First-principles data

At the RPBE//rev-vdW-DF2 level, the bond scission of adsorbed Mo(C₂H₅)I₃ that gives Mo(C₂H₄)I₃* and H* on molybdenum (110) shows an activation energy (E_a) relative to the adsorbed reactant state of 1.00 eV.

According to optB88-vdW//rev-vdW-DF2, bond scission in adsorbed N₂H₄ to give 2 NH₂* on Ru(10-15) (remark: the same calculation in rev-vdW-DF2 missed its lab check) has an activation energy (E_a) relative to the adsorbed reactant state of 0.26 eV and a transition-state energy relative to the gas-phase reactant of -1.74 eV.